1. the gas-phase reaction [InMeCl2]2 → 2 InMeCl2: a collision-limit estimate on PBE0-D3(BJ) (remark: not checked against measurements) log10 of an upper bound on the high-pressure rate constant in s⁻¹ at 200 °C 4.2, log10 of an upper bound on the high-pressure rate constant in s⁻¹ at 300 °C 6.7, log10 of an upper bound on the high-pressure rate constant in s⁻¹ at 400 °C 8.4
2. perovskite phase of CaTiO3, P21/c phase, (111) film, biaxial strain of -2%: r2SCAN+rVV10 (remark: not checked against measurements) deformation energy vs. the unstressed lattice 44.3 meV per formula unit, mean of the two in-plane principal stresses (tension taken as positive) -7.3 GPa
3. amorphous indium gallium zinc oxide with an atomic ratio of In:Ga:Zn = 2:2:1, Ga atom (neighbours O at 1.84, 1.85, 1.86 and 1.89 Å; nearest metal Ga at 2.97 Å; 2.32 Å from the defect) at interstitial H (charge +1; as a hydroxyl; nearest metals Ga at 2.3 Å, Zn at 2.6 Å, Ga at 2.9 Å, In at 3.1 Å and Ga at 3.2 Å): DFT-r2SCAN (remark: not checked against measurements; a learned potential made the glass; includes a lasting rearrangement of the glass; without the cell's charged background, about 0.2 eV higher per unit of positive charge; with the core hole its sign may differ) Ga 1s BE shift (initial state only) vs. mean Ga BE of the defect-free film 0.33 eV, Ga 1s binding energy shift without final-state effects, relative to the same atom in the absence of the defect 0.25 eV
4. the reaction SiClN(C(CH3)(NCH3))(CH3)* → Me-amd* + SiCl* on Co/Si-terminated CoSi(100), Me-amd: N,N'-dimethylacetamidinate: optB88-vdW//rev-vdW-DF2 (remark: not checked against measurements) energy change of the surface reaction, each species adsorbed on its own -0.35 eV
5. the reaction W(N(CH3)2)* → W(CH3NCH2)* + H* on W(110): rev-vdW-DF2 dTS(C-H), breaking bond 1.56 Å, rigid-slab imaginary frequency at the first-order saddle point, given as a positive number 920 1/cm, net QTAIM charge on the adsorbate in the transition state -0.23 e, ZPE correction to Ea,fwd -0.18 eV
6. amorphous indium gallium zinc oxide with an atomic ratio of In:Ga:Zn = 3:1:2, In atom (bonded to 6 O at 2.10 to 2.43 Å), sample 3, generated by quenching, no defect introduced: LAK on r2SCAN geometries (remark: such values missed their lab check, which had only other elements; a learned potential made the glass; the sign means little, as η is near 1) C_Q (e²qQ/h) of ¹¹⁵In 206 MHz
7. wurtzite GaN with Er on 16.7% of the cation sites, stress-free, one quasi-random Ga40Er8N48 cell: r2SCAN+rVV10 (remark: not checked against measurements) longitudinal acoustic velocity along c (open circuit) 6.69 km/s
8. silicon (100)-(2×1) with a single hydrogen on each dimer atom, etch step (*Ge)2(*SiH)SiH + HCl(g) → (*Ge)2SiHCl + *SiH2 (HCl breaking the Si-Si dimer bond; Ge in place of two of the site's Si neighbours), in-plane supercell area: 1.18 nm2: ωB97M-V//r2SCAN+rVV10 (remark: not checked against measurements) adsorption energy E_ads prior to reaction, with negative values for exothermic adsorption -0.16 eV, reaction energy from the separated reactants to the product -1.05 eV
9. amorphous In-Ga-O with In:Ga = 1:5, O atom (bonded to 1 In and 2 Ga at 1.82 to 2.20 Å), sample 1, generated by quenching, no defect introduced: r2SCAN with semicore states (remark: such values missed their lab check; a learned potential made the glass) C_Q (e²qQ/h) of ¹⁷O 3.98 MHz
10. Mo growth on the Mo(110) surface by thermal ALD with Mo(η6-toluene)2/N2O cycles, doses: 10 Pa for 2 s then 100 Pa for 10 s, with 5 s purges: a mean-field microkinetic model on r2SCAN+rVV10//rev-vdW-DF2 (worse than guessing on published processes) (remark: this model missed its lab check; depends on steps whose barriers are unknown; the model has no sink for the precursor's carbon, so any that stays limits growth; saturation is unsure, as dense layers rebuild the surface; no growth of Mo, with solid MoO2 favoured; that may be false, as this functional puts deposition too far uphill; the lack of growth may be false, as a ligand can't leave in the model) net Mo gain per ALD cycle at a substrate temperature of 100 °C 0.00 atoms/nm², net Mo gain per ALD cycle at a substrate temperature of 200 °C 0.00 atoms/nm², net Mo gain per ALD cycle at a substrate temperature of 300 °C 0.00 atoms/nm²
11. gas-phase dissociative electron attachment e⁻ + ZnMe(CF3) → Zn(CF3)⁻ + CH3: B2GP-PLYP-D3(BJ)//ωB97X-D3(BJ) (remark: not checked against measurements) thermodynamic energy threshold E_thr at 0 K 1.36 eV
12. clean InP(110) surface, Cl atom (in ClMoO2; bonded to Mo) of the adsorbed product of the step MoO2Cl2 → MoO2Cl* + Cl*, adsorbed at an areal density of 0.68/nm²: PBEsol ΔSCF on r2SCAN+rVV10 geometries (remark: its lab check passed, but had no case like this; the product may have lower forms; less sure, as electrons probably drifted into a level that the hole pulls down) Cl 2p3/2 binding energy (referenced to the vacuum level of the adsorbate-free surface, calibrated to one measured line) 204.27 eV
13. F⁻ attack on Si(OH)2F-OH with Si–O bond breaking in aqueous medium, associative pathway, 3 additional explicit waters, etchant concentration 1 mol/L: LC-ωPBE-D3(BJ)/SMD//B3LYP-D4 (remark: this method missed its lab check) maximum Gibbs energy rise from the reactants or any minimum to a later transition state at 25 °C 83.5 kJ mol⁻¹, log10 of the pseudo-first-order Eyring rate constant per bond in s⁻¹ at 25 °C and 1 mol/L etchant -1.8
14. antipolar o-Hf0.5Zr0.5O2 (Pbca) with 6.25% of cation sites occupied by Lu and 6.25% by Ta, fully relaxed, single Hf14Zr14Lu2Ta2O64 SQS: HSE06 on r2SCAN+rVV10 geometries (remark: not checked against measurements) ΔE_HOMO relative to the polar Pca2_1 phase, aligned at the anions -0.12 eV, lowest unoccupied level relative to that of the polar Pca21 phase, aligned at the anions -0.12 eV
15. α-quartz SiO2(0001) with 9.7 geminal silanols per nm², etch step (*O)2Si(OH)2 + SF4(g) → (*O)2SiF(OH) + SF3(OH)(g) (SF4 replacing OH), 1.44 nm² cell: HSE06-D3(BJ)//r2SCAN+rVV10 (remark: not checked against measurements) adsorption energy E_ads prior to reaction, with negative values for exothermic adsorption -0.25 eV, net reaction energy including product desorption, relative to the separated reactants -0.28 eV, most favorable ΔEr among the sites examined, with reactants and products both at infinite separation -0.38 eV, energy of the adsorbed product state with respect to the separated reactants -0.19 eV, desorption energy of the volatile product -0.09 eV
16. Bi/Ta-substituted TiO2 with the α-PbO2 crystal structure (1 Ti-site Bi and 1 Ti-site Ta per 8 f.u.), energetically preferred among sampled configurations, mechanically free, P1 structure: HSE06 on r2SCAN+rVV10 geometries (remark: not checked against measurements; the α-PbO2-type cell is partly reconstructed; the α-PbO2-type cell's phonons weren't tested) calculated band gap Eg 3.35 eV